At the DD-PBE0 on HSE06 geometries level, the Ge(Ga)–Vac(Ga) pair in wurtzite GaN (charge 0, spin 1, about C1 symmetry, nucleus: Ga with 4 N at 1.93 to 1.96 Å, 3.33 Å from the atom with the most spin) shows a quadrupole coupling eQVzz/h of ⁶⁹Ga of 11.3 MHz and a net spin on the atom (in its Voronoi cell) of -0.004 electrons.

At the PBEsol on HSE06 geometries level, Mg on Ga's site next to a vacancy of O in β-Ga2O3 (C2/m) (charge 0, spin 1/2, on the O site with 3 Ga at a mean 1.91 Å and the Ga site with 6 O at a mean 2.00 Å, about C1 symmetry, nucleus: Ga with 5 O at 1.91 to 1.98 Å, 3.52 Å from the atom with the most spin) (remark: this charge is never the stable one) shows a quadrupole coupling eQVzz/h of ⁶⁹Ga of 29.3 MHz and a net spin on the atom (in its Voronoi cell) of 0.062 electrons.

According to HSE, the W(In)–Vac(Ga) pair in monoclinic InGaZnO4 (P2/m) (Ga and Zn ordered in rows, charge +1, spin 1/2, on the In site with 6 O at a mean 2.19 Å, about C1 symmetry, nucleus: Ga with 5 O at 1.81 to 2.15 Å, 2.15 Å from the atom with the most spin) (remark: not fully relaxed) has a quadrupole coupling eQVzz/h of ⁶⁹Ga of -19.7 MHz, a field-gradient asymmetry η of 0.35, a net spin on the atom (in its Voronoi cell) of -0.006 electrons, a net s spin on the atom (in its PAW sphere) of -0.003 electrons and a net p spin on the atom (in its PAW sphere) of -0.005 electrons.